Compound; System; Method; Remark; Result
amorphous HfO2 with 6.7 OH per nm²; "reaction O-H* + HfCpCl3 → O-Hf(C5H5)Cl2* + HCl (HfCpCl3 = trichloro(cyclopentadienyl)hafnium) at a full inhibitor layer of aniline (bound by aniline + OH* → C6H6N* + H2O; 4.2 per nm²), less one molecule per cell,, 1.19 nm² cell"; optB88-vdW//r²SCAN+rVV10; "not checked against measurements; one patch of a glass that a learned potential made; other bonds change too"; reaction energy (from the separated reactants to the separated products) 0.26 eV
clean TiN(100); "dicarbonyl(cyclopentadienyl)(ethyl)ruthenium adsorbed on a full inhibitor layer of acetylacetone (enol) (bound by Hacac → C5H7O2* + ½ H2; 3.4 per nm²), less one molecule per cell,, slab cell with a surface area of 1.78 nm²"; optB88-vdW//r²SCAN+rVV10; "not checked against measurements; its electronic state is in doubt"; molecular adsorption energy (negative if bound) -0.60 eV